CCN(a) → CN(a) + C(a) on a tetragonal WSi2(112) slab terminated by Si by optB88-vdW//rev-vdW-DF2 (remark: not checked against measurements; the surface itself rearranges) => ΔE_rxn (species adsorbed separately) 0.73 eV
surface reaction SiI3N(C(CH3)(NCH3))(CH3)(ads) → Me-amd(ads) + SiI3(ads) on NiSi(111) (Ni/Si termination), Me-amd: N,N'-dimethylacetamidinate by optB88-vdW//rev-vdW-DF2 (remark: not checked against measurements; a lower, chelated state may have been missed) => ΔE_rxn (species adsorbed separately) -1.90 eV
amorphous SiO2 with 4.1 OH per nm², reaction [C4H11O2Si]* + Ru(tmm)(CO)3 → [C4H11O2Si]Ru(tmm)(CO)2* + CO (Ru(tmm)(CO)3 = tricarbonyl(trimethylenemethane)ruthenium) at a full inhibitor layer of butyltrihydroxysilane (bound by Si(nBu)(OH)3 + H* → SiC4H11O2* + H2O; 2.8 per nm²), 1.45 nm² cell by rev-vdW-DF2//r2SCAN+rVV10 (remark: not checked against measurements; one patch of a glass that a learned potential made; the separated products may be too high; the slab has a lower form) => ΔE, separated reactants → separated products 1.02 eV
CH2C* + O* -> CHC* + OH* on Ir (111) by r2SCAN+rVV10//rev-vdW-DF2 (remark: not checked against measurements) => ΔE_rxn (species adsorbed separately) 0.87 eV
monoclinic ZrO2(-111), hydroxylated (4.5 bridging OH per nm²), reaction Ru(PhEt)(Et-chd) → Ru(PhEt)* + Et-chd (Ru(PhEt)(Et-chd) = (1-ethyl-1,4-cyclohexadiene)(ethylbenzene)ruthenium), surface cell area 1.33 nm² by HSE06-D3(BJ)//r2SCAN+rVV10 (remark: not checked against measurements; a structure isn't fully relaxed) => reaction energy before product desorption, relative to the separated reactants -0.72 eV, ΔE, separated reactants → separated products -0.02 eV, overall energy change from isolated reactants to isolated products (with annealing of the surface) -0.21 eV, product desorption energy 0.70 eV
reaction cyclo[C(CHC)CHCHCHCH]* → CHCHCHC(CH)CHC* on Ru(0001) precovered with 3.9 O per nm², supercell area of 1.02 nm² by RPBE//rev-vdW-DF2 (remark: not checked against measurements; the layer rearranges into a higher form than its reference, and a lower one may exist) => ΔE_rxn (species adsorbed separately) 0.71 eV
In2O3 glass, reaction In-O + H2O → In-OH + H-O of one molecule with one In-O bond, on average for 3 bonds taken as representative by rev-vdW-DF2 on r2SCAN+rVV10 geometries (remark: the same calculation in r2SCAN+rVV10 missed its lab check on reaction energies; a learned potential made the glass; the search is unsure in glasses with a metal; many such bonds gave no path; at some sites the attacked bond doesn't fully break; at some sites it includes a lasting rearrangement of the glass) => E(product) − E(empty glass) − E(free molecule) 0.97 eV
the reaction CH3CH* → CH3* + CH* on Si-terminated IrSi(011) (axes b < a < c) by r2SCAN+rVV10//rev-vdW-DF2 (remark: not checked against measurements) => ΔE_rxn (species adsorbed separately) 0.36 eV
the reaction CH3N* → CH3* + N* on Al-terminated Al3Ta(110) by RPBE//rev-vdW-DF2 (remark: not checked against measurements) => ΔE_rxn (species adsorbed separately) 0.20 eV
dissociation step MoO2(HCl)NCl(ad) → MoO2NCl(ad) + HCl(ad) on β-Mo2N(001) with mixed Mo/N termination by r2SCAN+rVV10//rev-vdW-DF2 (remark: this method puts whole depositions too far uphill) => ΔE_rxn (species adsorbed separately) -0.16 eV
clean TiC(100) surface, etch step XeF2(g) → 2 F (each on 1 Ti) + Xe (on 1 Ti) (XeF2 breaking its Xe-F bond), 1.21 nm² supercell by rev-vdW-DF2//r2SCAN+rVV10 (remark: not checked against measurements) => reaction energy from the separated reactants to the product -4.80 eV
amorphous Si3N4 surface with 4.3 F atoms and 4.3 NH groups per nm², reaction F* + Hf(NMe2)4 → NMe2* + HfF(NMe2)3 (Hf(NMe2)4 = tetrakis(dimethylamido)hafnium), surface cell area 1.16 nm² by HSE06-D3(BJ)//r2SCAN+rVV10 (remark: not checked against measurements; its edge-sharing tetrahedra may be unusually reactive; one patch of a glass that a learned potential made; the gaseous product is hardly bound there; the slab has a lower form) => reaction energy before product desorption, relative to the separated reactants -0.58 eV
conversion of the adsorbed acetylacetonate complex Al(acac)Cl to Al(acac)* and Cl* on RhAl(110) terminated by a mixed aluminum–rhodium layer, acac: acetylacetonate by optB88-vdW//rev-vdW-DF2 (remark: this method puts whole depositions too far uphill) => ΔE_rxn (species adsorbed separately) 0.22 eV
TiN(100) clean surface, reaction MoO2Cl* → MoO2* + Cl* (further dissociation; following MoO2Cl2 → MoO2Cl* + Cl*; the grafted Mo is bonded to one N and one Ti of the surface), 1.16 nm² supercell by r2SCAN+rVV10 (remark: not checked against measurements; other bonds change too) => energy of reaction 1.00 eV
a-Al2O3 slab with 7.2 surface OH per nm², reaction O-H* + SiH3Me → O-SiH2Me* + H2 (SiH3Me = methylsilane), surface cell area 1.11 nm² by ωB97M-V//r2SCAN+rVV10 (remark: not checked against measurements; one patch of a glass that a learned potential made; the slab has a lower form) => overall energy change from isolated reactants to isolated products (with annealing of the surface) -0.81 eV
Si3H8* + F* -> SiH3SiH2SiH2* + HF* step on the Si-terminated C54-TiSi2(111) slab by rev-vdW-DF2 (remark: not checked against measurements) => ΔE_rxn (species adsorbed separately) 0.77 eV